Computed values

corundum-type Ti2O3
functional: r2SCAN+rVV10
magnetic moment per atom: 0.00 μ_B/atom

GdAs in Fm-3m
functional: vdW-DF2
remark: in its own antiferromagnetic order
magnetic moment per atom: 0.00 μ_B/atom

full-Heusler Rh2MnSn
functional: optB86b-vdW
remark: in its own antiferromagnetic order
magnetic moment per atom: 0.00 μ_B/atom
measured: saturation moment per atom 0.775 μB (L21, spontaneous magnetisation at 4.2 or 5 K)

lacunar spinel AlV4S8 in F-43m
functional: r2SCAN0
remark: in its own antiferromagnetic order
magnetic moment per atom: 0.00 μ_B/atom

Ba2Cu3O4Cl2 in I4/mmm
functional: rev-vdW-DF2
magnetic moment per atom: 0.07 μ_B/atom

Cu4O3 in I4_1/amd
functional: rev-vdW-DF2
remark: in its own antiferromagnetic order
magnetic moment per atom: 0.00 μ_B/atom

chalcopyrite AgFeSe2 in I-42d
functional: PBE0
remark: in its own antiferromagnetic order
magnetic moment per atom: 0.00 μ_B/atom

C14 ScOs2
functional: AM05
magnetic moment per atom: 0.00 μ_B/atom